{"formula": "VSi2", "sg": "I4/mmm", "case": "neutral Si vacancy, 27-atom cell", "xc": "optB88-vdW", "near-Fermi-level density of states (DOS, window half-width ≈ 0.4 eV) [states/eV per atom]": 0.583}
{"formula": "La2Zn6Ge3", "sg": "P-62m", "xc": "LDA", "near-Fermi-level density of states (DOS, window half-width ≈ 0.4 eV) [states/eV per atom]": 0.180}
{"formula": "Ag2CuSnSe4", "sg": "I-42m", "xc": "r2SCAN+SOC", "near-Fermi-level density of states (DOS, window half-width ≈ 0.4 eV) [states/eV per atom]": 0.498}
{"formula": "Ca2AuCu3Ge4", "sg": "P-4m2", "xc": "SG4", "near-Fermi-level density of states (DOS, window half-width ≈ 0.4 eV) [states/eV per atom]": 0.382}
{"formula": "Hf2S", "sg": "P63/mmc", "case": "In substituting for Hf, 1 in 16", "xc": "r2SCAN", "near-Fermi-level density of states (DOS, window half-width ≈ 0.4 eV) [states/eV per atom]": 0.356}
{"formula": "NaMoO2", "sg": "P-1", "case": "Ta-on-Mo substitution (site 2 of 2), on 1 of 8 sublattice sites", "xc": "optPBE-vdW", "near-Fermi-level density of states (DOS, window half-width ≈ 0.4 eV) [states/eV per atom]": 0.156}
{"formula": "BaZn2Bi2", "sg": "P-3m1", "case": "Cd-on-Zn substitution, on 1 of 12 sublattice sites", "xc": "r2SCAN", "near-Fermi-level density of states (DOS, window half-width ≈ 0.4 eV) [states/eV per atom]": 0.073}
{"formula": "Nb4V2CN5", "sg": "P3m1", "xc": "PBEsol", "near-Fermi-level density of states (DOS, window half-width ≈ 0.4 eV) [states/eV per atom]": 0.359}